{"formula": "Cs2CuF6 (100) surface", "sg": "No. 139", "case": "2 F termination above Cs2CuF2, from the bulk band edges", "xc": "r2SCAN", "electron affinity [eV]": 7.5}
{"formula": "β-diantimony tetroxide (111) surface", "case": "O termination above O, O and SbO, from the bulk band edges", "xc": "HSE06", "electron affinity [eV]": 4.3}
{"formula": "AgO24P6Ti4 (100) surface", "sg": "No. 2", "case": "O (out of AgO2) termination above O, from the bulk band edges", "xc": "HSE06", "electron affinity [eV]": 8.1}
{"formula": "Sr6GeO8", "sg": "Fm-3m", "case": "(100) surface, ending in Sr2GeO4 over O, from the bulk band edges", "xc": "HSE06", "electron affinity [eV]": 1.6}
{"formula": "MgO4PtZn (101) surface", "sg": "No. 74", "case": "half a layer of Mg termination above Zn, from the bulk band edges", "xc": "HSE06", "electron affinity [eV]": 2.2}
{"formula": "Ba3Cr2O8", "sg": "C2", "case": "(001) surface, ending in Ba over 3 O, from the bulk band edges", "xc": "r2SCAN+U", "electron affinity [eV]": 1.8}
{"formula": "CaCrF7Sr (100) surface", "sg": "No. 62", "case": "F termination above CaF4, from the bulk band edges", "xc": "r2SCAN+U", "electron affinity [eV]": 2.7}
{"formula": "double perovskite La2NiO6Ru (001) surface", "case": "La2O2 termination above 2 O, from the bulk band edges", "xc": "r2SCAN", "electron affinity [eV]": 2.1}
{"formula": "La3BiO6", "sg": "R-3", "case": "(21-34) surface, ending in LaO2 over La, from the bulk band edges", "xc": "HSE06", "electron affinity [eV]": 0.2}
{"formula": "Y4N2Te2Se", "sg": "C2/m", "case": "(010) surface, ending in Y4N2Te2Se over Y4N2Te2Se, from the bulk band edges", "xc": "r2SCAN", "electron affinity [eV]": 3.2}
{"formula": "Ca2O7Ru2 (101) surface", "sg": "No. 46", "case": "half a layer of O termination above O and 2 O, from the bulk band edges", "xc": "r2SCAN", "electron affinity [eV]": 5.1}
{"formula": "ferroelectric barium aluminate (0001) surface", "case": "3 Al termination above AlO3, from the bulk band edges", "xc": "HSE06", "electron affinity [eV]": 1.5}